Computed values

## Cu3AgNb4O12 (space group P1, triclinic), P = 7.5 GPa
AM05 results
calculated electronic band gap: 0.73 eV

## C10H4F3NO2S (space group P21/c, monoclinic), P = 4 GPa
DFT (LDA) results
calculated electronic band gap: 2.53 eV